Relaxed structures from a DFT study of Sb on Ta's site at the 1/2⟨111⟩ 71° mixed dislocation in Ta (Im-3m)

They can include metastable forms and reference structures, such as a clean host or a free molecule. Learned potentials proposed many of the starting structures, and made any amorphous part.

The defect in the dipole's cell (SbTa413), relaxed in PBEsol with the first 225 atoms held:
414
Lattice="30.8487 0 -0.4737 1.2608 27.9065 0.4453 0 0 8.5265" pbc="T T T"
Ta 30.353 10.195 -0.191
Ta 22.396 5.496 -0.124
Ta 30.56 5.538 -0.113
Ta 26.447 7.771 -0.126
Ta 18.468 7.927 -0.065
Ta 22.48 10.155 -0.084
Ta 14.782 10.532 0.032
Ta 14.874 15.332 0.028
Ta 7.152 10.682 0.148
Ta 10.999 13.112 0.087
Ta 7.092 15.407 0.147
Ta 3.541 8.005 0.234
Ta 10.897 8.396 0.165
Ta 3.28 12.8 0.208
Ta 4.018 3.467 0.433
Ta 8.194 5.916 0.442
Ta 8.321 1.388 0.553
Ta 12.544 3.618 0.685
Ta 25.112 5.465 0.83
Ta 16.938 5.655 0.817
Ta 29.119 7.811 0.797
Ta 25.105 10.104 0.831
Ta 21.11 7.844 0.857
Ta 17.312 10.373 0.935
Ta 13.34 8.198 1.018
Ta 13.573 13.009 0.996
Ta 13.613 17.757 0.997
Ta 9.647 20.142 1.04
Ta 5.534 22.376 1.026
Ta 9.606 24.735 1.019
Ta 5.402 26.893 0.951
Ta 6.077 8.172 1.098
Ta 9.707 10.812 1.052
Ta 5.829 12.969 1.112
Ta 9.69 15.467 1.05
Ta 5.74 17.719 1.105
Ta 13.751 26.983 1.077
Ta 2.086 10.318 1.183
Ta 2.459 5.63 1.303
Ta 2.677 1.157 1.415
Ta 6.875 3.611 1.431
Ta 11.108 1.388 1.567
Ta 15.388 3.482 1.689
Ta 11.217 5.923 1.664
Ta 27.736 10.117 1.745
Ta 27.831 5.48 1.782
Ta 19.676 5.563 1.765
Ta 23.771 7.785 1.788
Ta 19.88 10.25 1.843
Ta 15.867 8.04 1.885
Ta 8.526 8.387 1.937
Ta 16.119 12.861 1.906
Ta 8.203 26.988 1.936
Ta 12.26 10.707 1.957
Ta 8.401 13.1 2.016
Ta 12.291 15.434 1.957
Ta 8.356 17.796 2.011
Ta 12.322 20.127 1.968
Ta 8.263 22.433 1.974
Ta 12.353 24.729 1.994
Ta 4.626 10.489 2.079
Ta 0.728 12.636 2.148
Ta 4.515 15.278 2.082
Ta 0.925 7.888 2.187
Ta 1.184 3.33 2.306
Ta 5.258 5.752 2.266
Ta 5.515 1.293 2.397
Ta 9.711 3.66 2.478
Ta 13.907 1.295 2.568
Ta 22.396 5.496 2.718
Ta 30.56 5.538 2.73
Ta 14.147 5.773 2.69
Ta 26.447 7.771 2.716
Ta 30.353 10.195 2.651
Ta 18.468 7.927 2.778
Ta 22.48 10.155 2.758
Ta 14.782 10.532 2.874
Ta 10.998 13.112 2.929
Ta 14.874 15.332 2.871
Ta 10.988 17.809 2.925
Ta 10.982 22.448 2.926
Ta 6.848 24.683 2.892
Ta 10.978 27.022 2.926
Ta 10.897 8.396 3.007
Ta 7.152 10.682 2.99
Ta 7.092 15.407 2.989
Ta 6.974 20.103 2.959
Ta 3.541 8.005 3.076
Ta 3.28 12.8 3.051
Ta 4.018 3.467 3.275
Ta 8.194 5.916 3.284
Ta 8.321 1.388 3.396
Ta 12.544 3.618 3.527
Ta 29.119 7.81 3.639
Ta 25.112 5.465 3.672
Ta 16.938 5.655 3.659
Ta 21.11 7.844 3.699
Ta 25.105 10.104 3.673
Ta 17.312 10.373 3.777
Ta 13.573 13.009 3.838
Ta 13.613 17.757 3.839
Ta 5.402 26.893 3.793
Ta 6.078 8.172 3.94
Ta 13.341 8.199 3.86
Ta 9.707 10.812 3.894
Ta 9.69 15.466 3.893
Ta 5.74 17.719 3.947
Ta 9.647 20.142 3.882
Ta 5.534 22.376 3.869
Ta 9.606 24.735 3.861
Ta 13.751 26.983 3.919
Ta 2.086 10.318 4.026
Ta 5.829 12.969 3.954
Ta 2.459 5.63 4.145
Ta 2.677 1.157 4.257
Ta 6.875 3.611 4.273
Ta 11.108 1.388 4.409
Ta 15.388 3.482 4.531
Ta 11.216 5.923 4.506
Ta 27.831 5.48 4.624
Ta 19.676 5.563 4.607
Ta 23.771 7.785 4.63
Ta 27.736 10.117 4.587
Ta 15.867 8.04 4.727
Ta 19.88 10.25 4.685
Ta 16.119 12.861 4.748
Ta 8.527 8.387 4.779
Ta 12.26 10.707 4.799
Ta 12.291 15.434 4.799
Ta 12.322 20.127 4.81
Ta 8.263 22.433 4.816
Ta 12.353 24.729 4.836
Ta 8.203 26.988 4.778
Ta 4.626 10.489 4.921
Ta 8.401 13.1 4.858
Ta 4.515 15.278 4.924
Ta 8.356 17.796 4.853
Ta 0.925 7.888 5.029
Ta 0.728 12.636 4.99
Ta 1.184 3.33 5.148
Ta 5.258 5.752 5.108
Ta 5.515 1.293 5.239
Ta 9.711 3.66 5.32
Ta 13.907 1.295 5.41
Ta 14.147 5.773 5.532
Ta 30.353 10.195 5.493
Ta 22.396 5.496 5.561
Ta 30.56 5.538 5.572
Ta 26.447 7.771 5.558
Ta 18.468 7.927 5.62
Ta 22.48 10.155 5.601
Ta 14.782 10.532 5.716
Ta 14.874 15.332 5.713
Ta 6.848 24.683 5.734
Ta 10.897 8.396 5.849
Ta 7.152 10.682 5.833
Ta 10.999 13.113 5.771
Ta 7.092 15.407 5.831
Ta 10.988 17.809 5.767
Ta 6.974 20.103 5.801
Ta 10.982 22.448 5.768
Ta 10.978 27.022 5.768
Ta 3.541 8.005 5.918
Ta 3.28 12.8 5.893
Ta 4.018 3.467 6.117
Ta 8.194 5.916 6.127
Ta 8.321 1.388 6.238
Ta 12.544 3.618 6.369
Ta 25.112 5.465 6.514
Ta 16.938 5.655 6.501
Ta 21.11 7.843 6.541
Ta 29.119 7.811 6.482
Ta 25.105 10.104 6.515
Ta 17.312 10.373 6.619
Ta 5.402 26.893 6.635
Ta 13.341 8.198 6.702
Ta 9.707 10.812 6.736
Ta 13.573 13.009 6.68
Ta 9.69 15.467 6.735
Ta 13.613 17.757 6.681
Ta 9.647 20.142 6.724
Ta 5.534 22.376 6.711
Ta 9.606 24.735 6.703
Ta 6.077 8.172 6.782
Ta 5.829 12.969 6.796
Ta 5.74 17.719 6.789
Ta 13.751 26.983 6.761
Ta 2.086 10.318 6.868
Ta 2.459 5.63 6.987
Ta 2.677 1.157 7.099
Ta 6.875 3.611 7.115
Ta 11.108 1.388 7.251
Ta 11.217 5.923 7.347
Ta 15.388 3.482 7.373
Ta 19.676 5.563 7.45
Ta 27.736 10.117 7.43
Ta 27.831 5.48 7.467
Ta 23.771 7.785 7.473
Ta 19.88 10.25 7.527
Ta 15.867 8.04 7.57
Ta 8.527 8.387 7.621
Ta 12.26 10.707 7.641
Ta 16.119 12.861 7.591
Ta 12.291 15.434 7.642
Ta 8.203 26.988 7.62
Ta 8.401 13.1 7.7
Ta 8.356 17.796 7.695
Ta 12.322 20.127 7.653
Ta 8.263 22.433 7.659
Ta 12.353 24.729 7.678
Ta 4.626 10.49 7.763
Ta 0.728 12.636 7.832
Ta 4.515 15.278 7.767
Ta 0.925 7.888 7.871
Ta 1.184 3.33 7.99
Ta 5.258 5.752 7.95
Ta 5.515 1.293 8.081
Ta 9.712 3.66 8.162
Ta 13.907 1.295 8.252
Ta 14.147 5.772 8.374
Ta 10.988 17.809 8.61
Ta 6.974 20.103 8.643
Ta 10.982 22.448 8.611
Ta 6.848 24.683 8.577
Ta 10.978 27.022 8.611
Ta 22.346 0.937 -0.158
Ta 18.209 3.348 -0.176
Ta 30.261 14.944 -0.2
Ta 26.487 3.179 -0.103
Ta 26.402 12.452 -0.138
Ta 22.521 14.899 -0.088
Ta 30.694 1.024 -0.035
Ta 18.659 12.707 -0.025
Ta 19.146 22.249 0.099
Ta 19.356 26.752 0.208
Ta 23.485 24.384 0.299
Ta 27.772 26.518 0.369
Ta 28.065 21.999 0.509
Ta 16.727 1.163 0.712
Ta 25.115 0.892 0.835
Ta 20.989 3.245 0.793
Ta 29 12.508 0.767
Ta 25.097 14.809 0.825
Ta 28.938 17.232 0.761
Ta 25.16 19.543 0.775
Ta 29.244 3.23 0.864
Ta 21.22 12.576 0.886
Ta 17.428 15.192 0.94
Ta 21.296 17.358 0.883
Ta 17.611 19.982 0.976
Ta 13.695 22.418 1.038
Ta 1.247 24.458 0.954
Ta 1.706 19.905 1.144
Ta 21.924 22.123 1.08
Ta 17.883 24.562 1.098
Ta 1.962 15.114 1.177
Ta 22.16 26.647 1.213
Ta 26.406 24.254 1.291
Ta 30.586 26.625 1.363
Ta 30.882 22.161 1.498
Ta 19.549 1.032 1.7
Ta 27.689 14.818 1.741
Ta 31.462 17.426 1.674
Ta 27.891 0.926 1.821
Ta 23.74 3.183 1.767
Ta 23.805 12.48 1.796
Ta 19.973 15.041 1.849
Ta 23.832 17.204 1.789
Ta 27.533 19.53 1.805
Ta 16.208 17.66 1.913
Ta 20.208 19.856 1.868
Ta 4.067 24.586 1.926
Ta 4.32 20.022 2.04
Ta 16.413 22.35 1.991
Ta 20.707 24.426 2.077
Ta 16.543 26.884 2.068
Ta 24.951 22.008 2.207
Ta 24.989 26.52 2.2
Ta 29.236 24.301 2.329
Ta 30.259 14.947 2.642
Ta 29.994 19.749 2.638
Ta 22.349 0.924 2.688
Ta 26.487 3.178 2.739
Ta 18.209 3.348 2.666
Ta 26.404 12.449 2.705
Ta 26.384 17.116 2.705
Ta 22.736 19.694 2.71
Ta 30.693 1.024 2.807
Ta 18.66 12.708 2.816
Ta 22.523 14.895 2.753
Ta 18.77 17.528 2.817
Ta 2.572 26.759 2.818
Ta 14.979 20.07 2.899
Ta 19.153 22.248 2.942
Ta 2.798 22.282 2.927
Ta 3.154 17.594 3.043
Ta 15.106 24.669 2.967
Ta 23.544 24.288 3.114
Ta 19.36 26.746 3.052
Ta 27.785 26.529 3.213
Ta 27.917 21.992 3.331
Ta 16.731 1.16 3.554
Ta 20.988 3.242 3.637
Ta 29 12.508 3.609
Ta 28.934 17.235 3.605
Ta 25.169 19.527 3.619
Ta 25.113 0.885 3.677
Ta 29.246 3.233 3.707
Ta 21.221 12.574 3.727
Ta 25.097 14.808 3.67
Ta 21.301 17.357 3.722
Ta 17.429 15.193 3.782
Ta 17.618 19.98 3.817
Ta 1.242 24.449 3.797
Ta 21.956 22.107 3.92
Ta 13.696 22.418 3.879
Ta 17.89 24.561 3.942
Ta 1.961 15.114 4.02
Ta 1.697 19.907 3.984
Ta 22.183 26.616 4.041
Ta 26.394 24.235 4.127
Ta 30.588 26.621 4.204
Ta 30.86 22.161 4.336
Ta 19.552 1.023 4.543
Ta 31.46 17.426 4.513
Ta 23.741 3.183 4.607
Ta 23.805 12.479 4.639
Ta 27.69 14.819 4.584
Ta 23.832 17.192 4.631
Ta 27.891 0.927 4.664
Ta 19.971 15.036 4.689
Ta 27.542 19.53 4.677
Ta 20.205 19.856 4.708
Ta 16.207 17.659 4.754
Ta 16.413 22.351 4.833
Ta 4.068 24.586 4.769
Ta 4.319 20.022 4.881
Ta 20.715 24.415 4.926
Ta 16.545 26.883 4.908
Ta 24.842 22.002 4.953
Ta 24.988 26.513 5.046
Ta 29.24 24.309 5.176
Ta 22.346 0.929 5.53
Ta 18.211 3.346 5.507
Ta 26.403 12.45 5.547
Ta 30.26 14.945 5.485
Ta 26.375 17.116 5.547
Ta 22.717 19.646 5.542
Ta 30.013 19.744 5.477
Ta 30.695 1.026 5.648
Ta 26.487 3.179 5.581
Ta 22.521 14.895 5.597
Ta 18.66 12.708 5.658
Ta 18.766 17.525 5.658
Ta 14.976 20.069 5.74
Ta 2.575 26.76 5.659
Ta 19.131 22.248 5.779
Ta 2.798 22.281 5.768
Ta 15.106 24.668 5.809
Ta 3.155 17.594 5.884
Ta 23.54 24.301 5.948
Ta 19.363 26.748 5.894
Ta 27.796 26.55 6.042
Ta 28.032 21.999 6.171
Ta 16.73 1.161 6.395
Ta 28.936 17.232 6.444
Ta 25.115 0.896 6.522
Ta 20.989 3.245 6.478
Ta 29.246 3.233 6.548
Ta 28.999 12.508 6.452
Ta 25.095 14.805 6.513
Ta 25.165 19.576 6.469
Ta 21.221 12.575 6.57
Ta 17.428 15.193 6.624
Ta 21.296 17.35 6.571
Ta 1.25 24.452 6.64
Ta 17.606 19.98 6.659
Ta 21.885 22.102 6.74
Ta 13.695 22.418 6.722
Ta 1.707 19.904 6.827
Ta 17.885 24.566 6.785
Ta 1.962 15.114 6.862
Ta 26.45 24.294 6.948
Ta 22.189 26.608 6.885
Ta 30.594 26.627 7.048
Ta 30.877 22.162 7.18
Ta 19.549 1.029 7.377
Ta 27.688 14.822 7.427
Ta 31.466 17.423 7.356
Ta 27.892 0.926 7.512
Ta 23.74 3.184 7.45
Ta 23.804 12.479 7.482
Ta 19.968 15.036 7.532
Ta 23.827 17.212 7.467
Ta 27.58 19.503 7.5
Ta 16.205 17.659 7.596
Ta 20.186 19.847 7.55
Ta 4.069 24.587 7.61
Ta 4.322 20.022 7.723
Ta 16.412 22.352 7.678
Ta 20.701 24.425 7.767
Ta 16.543 26.886 7.752
Sb 24.825 22.079 7.858
Ta 24.991 26.521 7.885
Ta 29.248 24.309 8.01
Ta 30.017 19.746 8.327
Ta 26.375 17.129 8.393
Ta 22.682 19.668 8.384
Ta 18.764 17.525 8.503
Ta 2.576 26.763 8.502
Ta 14.977 20.07 8.583
Ta 2.801 22.284 8.609
Ta 3.157 17.593 8.728
Ta 15.104 24.67 8.651

The defect in the dipole's cell (SbTa413), relaxed in PBEsol with the first 225 atoms held:
414
Lattice="30.8487 0 -0.4737 1.2608 27.9065 0.4453 0 0 8.5265" pbc="T T T"
Ta 18.21 3.347 -0.18
Ta 26.488 3.178 -0.105
Ta 22.396 5.496 -0.124
Ta 30.56 5.538 -0.113
Ta 26.447 7.771 -0.126
Ta 18.468 7.927 -0.065
Ta 14.782 10.532 0.032
Ta 14.874 15.332 0.028
Ta 7.152 10.682 0.148
Ta 10.999 13.112 0.087
Ta 3.541 8.005 0.234
Ta 10.897 8.396 0.165
Ta 4.018 3.467 0.433
Ta 8.194 5.916 0.442
Ta 8.321 1.388 0.553
Ta 16.731 1.161 0.71
Ta 12.544 3.618 0.685
Ta 20.988 3.244 0.791
Ta 25.112 5.465 0.83
Ta 16.938 5.655 0.817
Ta 29.119 7.811 0.797
Ta 29.246 3.231 0.864
Ta 21.11 7.844 0.857
Ta 17.312 10.373 0.935
Ta 13.34 8.198 1.018
Ta 13.573 13.009 0.996
Ta 13.613 17.757 0.997
Ta 9.647 20.142 1.04
Ta 13.698 22.417 1.038
Ta 9.606 24.735 1.019
Ta 5.402 26.893 0.951
Ta 6.077 8.172 1.098
Ta 9.707 10.812 1.052
Ta 9.69 15.467 1.05
Ta 13.751 26.983 1.077
Ta 2.459 5.63 1.303
Ta 2.677 1.157 1.415
Ta 6.875 3.611 1.431
Ta 11.108 1.388 1.567
Ta 19.551 1.027 1.691
Ta 15.388 3.482 1.689
Ta 11.217 5.923 1.664
Ta 23.741 3.183 1.763
Ta 27.831 5.48 1.782
Ta 19.676 5.563 1.765
Ta 23.771 7.785 1.788
Ta 19.88 10.25 1.843
Ta 15.867 8.04 1.885
Ta 8.526 8.387 1.937
Ta 16.119 12.861 1.906
Ta 16.213 17.662 1.913
Ta 8.203 26.988 1.936
Ta 12.26 10.707 1.957
Ta 8.401 13.1 2.016
Ta 12.291 15.434 1.957
Ta 8.356 17.796 2.011
Ta 12.322 20.127 1.968
Ta 16.417 22.349 1.992
Ta 8.263 22.433 1.974
Ta 12.353 24.729 1.994
Ta 4.626 10.489 2.079
Ta 16.543 26.885 2.065
Ta 0.925 7.888 2.187
Ta 1.184 3.33 2.306
Ta 5.258 5.752 2.266
Ta 5.515 1.293 2.397
Ta 9.711 3.66 2.478
Ta 13.907 1.295 2.568
Ta 26.488 3.178 2.737
Ta 18.21 3.347 2.662
Ta 22.396 5.496 2.718
Ta 30.56 5.538 2.73
Ta 14.147 5.773 2.69
Ta 26.447 7.771 2.716
Ta 18.468 7.927 2.778
Ta 14.782 10.532 2.874
Ta 10.998 13.112 2.929
Ta 14.874 15.332 2.871
Ta 10.988 17.809 2.925
Ta 14.983 20.069 2.899
Ta 10.982 22.448 2.926
Ta 6.848 24.683 2.892
Ta 10.978 27.022 2.926
Ta 10.897 8.396 3.007
Ta 7.152 10.682 2.99
Ta 15.106 24.668 2.965
Ta 3.541 8.005 3.076
Ta 4.018 3.467 3.275
Ta 8.194 5.916 3.284
Ta 8.321 1.388 3.396
Ta 12.544 3.618 3.527
Ta 16.731 1.161 3.552
Ta 20.988 3.244 3.633
Ta 29.119 7.81 3.639
Ta 29.246 3.231 3.706
Ta 25.112 5.465 3.672
Ta 16.938 5.655 3.659
Ta 21.11 7.844 3.699
Ta 17.312 10.373 3.777
Ta 13.573 13.009 3.838
Ta 13.613 17.757 3.839
Ta 5.402 26.893 3.793
Ta 6.078 8.172 3.94
Ta 13.341 8.199 3.86
Ta 9.707 10.812 3.894
Ta 9.69 15.466 3.893
Ta 9.647 20.142 3.882
Ta 13.698 22.417 3.88
Ta 9.606 24.735 3.861
Ta 13.751 26.983 3.919
Ta 2.459 5.63 4.145
Ta 2.677 1.157 4.257
Ta 6.875 3.611 4.273
Ta 11.108 1.388 4.409
Ta 19.551 1.027 4.533
Ta 15.388 3.482 4.531
Ta 11.216 5.923 4.506
Ta 23.74 3.183 4.605
Ta 27.831 5.48 4.624
Ta 19.676 5.563 4.607
Ta 23.771 7.785 4.63
Ta 15.867 8.04 4.727
Ta 19.88 10.25 4.685
Ta 16.119 12.861 4.748
Ta 8.527 8.387 4.779
Ta 12.26 10.707 4.799
Ta 12.291 15.434 4.799
Ta 16.213 17.662 4.755
Ta 12.322 20.127 4.81
Ta 16.417 22.349 4.834
Ta 8.263 22.433 4.816
Ta 12.353 24.729 4.836
Ta 8.203 26.988 4.778
Ta 4.626 10.489 4.921
Ta 8.401 13.1 4.858
Ta 8.356 17.796 4.853
Ta 16.543 26.885 4.907
Ta 0.925 7.888 5.029
Ta 1.184 3.33 5.148
Ta 5.258 5.752 5.108
Ta 5.515 1.293 5.239
Ta 9.711 3.66 5.32
Ta 13.907 1.295 5.41
Ta 18.21 3.347 5.504
Ta 14.147 5.773 5.532
Ta 26.488 3.178 5.58
Ta 22.396 5.496 5.561
Ta 30.56 5.538 5.572
Ta 26.447 7.771 5.558
Ta 18.468 7.927 5.62
Ta 14.782 10.532 5.716
Ta 14.874 15.332 5.713
Ta 14.984 20.069 5.741
Ta 6.848 24.683 5.734
Ta 10.897 8.396 5.849
Ta 7.152 10.682 5.833
Ta 10.999 13.113 5.771
Ta 10.988 17.809 5.767
Ta 10.982 22.448 5.768
Ta 15.106 24.668 5.807
Ta 10.978 27.022 5.768
Ta 3.541 8.005 5.918
Ta 4.018 3.467 6.117
Ta 8.194 5.916 6.127
Ta 8.321 1.388 6.238
Ta 16.731 1.161 6.394
Ta 12.544 3.618 6.369
Ta 20.988 3.244 6.476
Ta 29.246 3.231 6.548
Ta 25.112 5.465 6.514
Ta 16.938 5.655 6.501
Ta 21.11 7.843 6.541
Ta 29.119 7.811 6.482
Ta 17.312 10.373 6.619
Ta 5.402 26.893 6.635
Ta 13.341 8.198 6.702
Ta 9.707 10.812 6.736
Ta 13.573 13.009 6.68
Ta 9.69 15.467 6.735
Ta 13.613 17.757 6.681
Ta 9.647 20.142 6.724
Ta 13.698 22.417 6.722
Ta 9.606 24.735 6.703
Ta 6.077 8.172 6.782
Ta 13.751 26.983 6.761
Ta 2.459 5.63 6.987
Ta 2.677 1.157 7.099
Ta 6.875 3.611 7.115
Ta 11.108 1.388 7.251
Ta 11.217 5.923 7.347
Ta 19.551 1.027 7.376
Ta 23.741 3.183 7.447
Ta 15.388 3.482 7.373
Ta 19.676 5.563 7.45
Ta 27.831 5.48 7.467
Ta 23.771 7.785 7.473
Ta 19.88 10.25 7.527
Ta 15.867 8.04 7.57
Ta 8.527 8.387 7.621
Ta 12.26 10.707 7.641
Ta 16.119 12.861 7.591
Ta 12.291 15.434 7.642
Ta 16.213 17.662 7.598
Ta 8.203 26.988 7.62
Ta 8.401 13.1 7.7
Ta 8.356 17.796 7.695
Ta 12.322 20.127 7.653
Ta 16.417 22.349 7.676
Ta 8.263 22.433 7.659
Ta 12.353 24.729 7.678
Ta 16.543 26.885 7.75
Ta 4.626 10.49 7.763
Ta 0.925 7.888 7.871
Ta 1.184 3.33 7.99
Ta 5.258 5.752 7.95
Ta 5.515 1.293 8.081
Ta 9.712 3.66 8.162
Ta 13.907 1.295 8.252
Ta 14.147 5.772 8.374
Ta 10.988 17.809 8.61
Ta 14.983 20.069 8.584
Ta 10.982 22.448 8.611
Ta 6.848 24.683 8.577
Ta 15.106 24.668 8.65
Ta 10.978 27.022 8.611
Ta 22.344 0.93 -0.165
Ta 30.352 10.191 -0.19
Ta 30.262 14.945 -0.193
Ta 22.48 10.156 -0.084
Ta 26.403 12.445 -0.139
Ta 22.522 14.913 -0.089
Ta 30.125 19.734 -0.113
Ta 30.689 1.018 -0.036
Ta 18.661 12.713 -0.027
Ta 7.094 15.405 0.149
Ta 19.142 22.261 0.097
Ta 3.282 12.797 0.21
Ta 23.526 24.306 0.226
Ta 19.356 26.754 0.203
Ta 27.772 26.521 0.357
Ta 27.905 22.003 0.478
Ta 25.232 19.541 0.712
Ta 25.117 0.89 0.827
Ta 25.103 10.103 0.83
Ta 29 12.503 0.769
Ta 25.08 14.774 0.833
Ta 28.954 17.225 0.776
Ta 21.218 12.584 0.882
Ta 17.433 15.199 0.938
Ta 21.317 17.385 0.879
Ta 17.621 19.983 0.978
Ta 5.541 22.38 1.029
Ta 1.227 24.442 0.959
Ta 5.831 12.967 1.113
Ta 5.748 17.716 1.109
Ta 21.916 22.145 1.055
Ta 17.876 24.568 1.092
Ta 2.086 10.317 1.183
Ta 1.967 15.107 1.184
Ta 1.778 19.903 1.177
Ta 22.183 26.623 1.186
Ta 26.385 24.248 1.273
Ta 30.574 26.617 1.362
Ta 30.841 22.151 1.505
Ta 27.734 10.117 1.746
Ta 27.687 14.822 1.734
Ta 31.472 17.421 1.681
Ta 27.892 0.925 1.821
Ta 23.799 12.48 1.798
Ta 19.976 15.052 1.847
Ta 23.849 17.226 1.782
Ta 27.594 19.534 1.829
Ta 20.219 19.87 1.869
Ta 4.062 24.586 1.928
Ta 0.729 12.631 2.148
Ta 4.518 15.273 2.086
Ta 4.338 20.023 2.055
Ta 24.838 21.995 2.058
Ta 20.691 24.437 2.064
Ta 24.99 26.521 2.184
Ta 29.22 24.298 2.322
Ta 30.267 14.932 2.649
Ta 22.345 0.929 2.677
Ta 30.352 10.192 2.651
Ta 26.403 12.449 2.703
Ta 26.395 17.117 2.71
Ta 22.744 19.725 2.727
Ta 30.019 19.727 2.703
Ta 30.691 1.021 2.807
Ta 22.479 10.155 2.758
Ta 18.66 12.713 2.814
Ta 22.522 14.914 2.754
Ta 18.78 17.537 2.819
Ta 2.565 26.756 2.817
Ta 2.789 22.287 2.936
Ta 19.147 22.258 2.937
Ta 7.094 15.404 2.991
Ta 6.981 20.103 2.963
Ta 19.359 26.753 3.046
Ta 3.281 12.797 3.053
Ta 3.165 17.586 3.058
Ta 23.543 24.296 3.065
Ta 27.774 26.522 3.201
Ta 27.886 21.995 3.304
Ta 28.996 12.504 3.612
Ta 28.938 17.224 3.608
Ta 25.196 19.526 3.554
Ta 25.116 0.891 3.67
Ta 25.103 10.104 3.673
Ta 21.218 12.582 3.725
Ta 25.092 14.805 3.664
Ta 21.313 17.38 3.719
Ta 17.433 15.198 3.781
Ta 17.62 19.983 3.817
Ta 1.222 24.439 3.798
Ta 21.932 22.153 3.897
Ta 5.538 22.378 3.873
Ta 17.878 24.568 3.934
Ta 2.087 10.314 4.025
Ta 5.83 12.967 3.955
Ta 1.965 15.114 4.027
Ta 5.745 17.717 3.951
Ta 1.718 19.904 4.012
Ta 22.188 26.618 4.029
Ta 26.385 24.249 4.118
Ta 30.575 26.616 4.206
Ta 30.835 22.144 4.35
Ta 31.462 17.422 4.531
Ta 27.734 10.117 4.585
Ta 23.799 12.482 4.638
Ta 27.692 14.818 4.581
Ta 23.834 17.22 4.63
Ta 27.891 0.924 4.663
Ta 19.976 15.052 4.688
Ta 27.539 19.53 4.67
Ta 20.218 19.872 4.716
Ta 4.057 24.584 4.769
Ta 4.518 15.274 4.927
Ta 4.326 20.025 4.894
Ta 24.859 21.995 4.914
Ta 20.69 24.441 4.905
Ta 0.729 12.629 4.99
Ta 24.989 26.526 5.026
Ta 29.219 24.303 5.161
Ta 22.345 0.93 5.52
Ta 30.352 10.19 5.494
Ta 26.4 12.446 5.546
Ta 30.277 14.907 5.479
Ta 26.372 17.105 5.539
Ta 30.014 19.728 5.545
Ta 30.69 1.019 5.649
Ta 22.48 10.158 5.6
Ta 22.523 14.907 5.597
Ta 22.717 19.718 5.566
Ta 18.66 12.713 5.657
Ta 18.78 17.537 5.662
Ta 2.563 26.756 5.659
Ta 7.094 15.406 5.833
Ta 6.976 20.103 5.804
Ta 2.794 22.283 5.777
Ta 19.144 22.26 5.78
Ta 3.282 12.798 5.896
Ta 3.164 17.591 5.896
Ta 23.535 24.302 5.906
Ta 19.357 26.756 5.887
Ta 27.771 26.523 6.046
Ta 27.87 22.005 6.127
Ta 28.968 17.18 6.435
Ta 25.171 19.557 6.401
Ta 25.117 0.89 6.513
Ta 25.104 10.103 6.515
Ta 28.998 12.501 6.454
Ta 25.094 14.808 6.508
Ta 21.218 12.582 6.567
Ta 17.433 15.199 6.623
Ta 21.31 17.378 6.565
Ta 1.223 24.44 6.639
Ta 17.619 19.982 6.661
Ta 21.904 22.148 6.739
Ta 5.539 22.379 6.713
Ta 5.83 12.968 6.796
Ta 5.745 17.716 6.792
Ta 1.716 19.908 6.845
Ta 17.877 24.569 6.776
Ta 2.086 10.316 6.867
Ta 1.969 15.11 6.87
Ta 26.374 24.237 6.948
Ta 22.182 26.623 6.869
Ta 30.572 26.611 7.049
Ta 30.842 22.15 7.19
Ta 27.734 10.117 7.429
Ta 27.688 14.799 7.423
Ta 31.482 17.423 7.371
Ta 27.891 0.923 7.504
Ta 23.8 12.483 7.477
Ta 19.976 15.05 7.531
Ta 23.843 17.228 7.467
Sb 27.619 19.472 7.513
Ta 20.215 19.873 7.561
Ta 4.059 24.584 7.612
Ta 4.335 20.025 7.728
Ta 24.749 22.033 7.75
Ta 20.687 24.441 7.747
Ta 0.728 12.633 7.837
Ta 4.519 15.272 7.769
Ta 24.99 26.523 7.866
Ta 29.207 24.286 8.012
Ta 26.372 17.066 8.404
Ta 22.76 19.723 8.421
Ta 18.782 17.537 8.505
Ta 2.565 26.756 8.501
Ta 6.982 20.103 8.647
Ta 2.804 22.29 8.617
Ta 3.176 17.581 8.736
